Simulation summary

1. MgCu₂SiSSe₃ (P1), P1 ordering, 67% unlike pairs: evGW0@r2SCAN calculated band gap 2.1 eV